Simulation summary

Q: What does r2SCAN+rVV10, against HSE06's band edges give for interstitial H in Pb2BI7 in P1?
A: The donor ionisation energy (EC − ED) is 1.54 eV, the acceptor level of interstitial hydrogen above the valence-band maximum is 1.72 eV and the distance of the deepest charge transition level from the closer band edge is 1.54 eV.

Q: What does VASP (PBEsol with hybrid band edges) give for germanium containing 10^20.05 gallium atoms per cm³ and grown at 900 °C?
A: The log₁₀ of the concentration of compensating charges in cm⁻³ is 13.4.

Task: estimate the r2SCAN ΔSCF with a full core hole result for the −1%-strained surface with Cl-Si-O-Si-OH dimer units.
Answer: shift of the oxygen 1s core level -0.67 eV and 2p core-level shift (CLS) of the left silicon atom 1.76 eV

Task: estimate the r²SCAN result for InAlSe2 in I4/mcm.
Answer: V/N 26 Å3/atom

Q: What does r²SCAN give for TmNi2P2 in I4/mmm?
A: The V/N is 14 Å3/atom.

Task: estimate the r²SCAN result for RuFeTiSi in F-43m.
Answer: shear modulus G 148 GPa and tensile modulus 373 GPa

Task: estimate the r²SCAN result for InNi₄Pr in F-43m.
Answer: V/N 15 Å3/atom

Q: What does r²SCAN give for CsInZr2O6 in P-1?
A: The magnetic moment is 0.0 μB per atom.